Simulation summary

| formula | system | method | remark | initial-state ΔBE(Ga 1s) vs. the Ga mean in the defect-free film [eV] | initial-state Ga 1s core-level binding energy shift relative to the same atom in the defect-free structure [eV] |
|---|---|---|---|---|---|
| low-density amorphous InGaZnO₄ (5.53 g/cm³) | Ga atom (neighbours O at 1.85, 1.89, 1.92 and 2.04 Å; H at 1.68 Å; nearest metal In at 2.98 Å; 1.68 Å from the defect) at an O vacancy holding one H (charge +1; as H on metal; the missing O was bonded to 3 In and 1 Ga; nearest metals Ga at 1.9 Å, In at 2.3 Å, In at 2.4 Å, In at 2.5 Å and In at 3.0 Å) | r2SCAN meta-GGA | not checked against measurements; a learned potential made the glass; without the cell's charged background, about 0.2 eV higher per unit of positive charge; with the core hole its sign may differ | 0.01 | 0.37 |